Computed values

Ru-Co-Al compound RuCoAl2 [P4/mmm, No. 123], +2% [110] uniaxial strain, lateral dimensions fixed | LDA | mean density of states in a window of roughly ±0.2 eV centred on E_F 0.593 states/eV per atom | Fermi velocity averaged over the Fermi surface 4.060 10⁵ m/s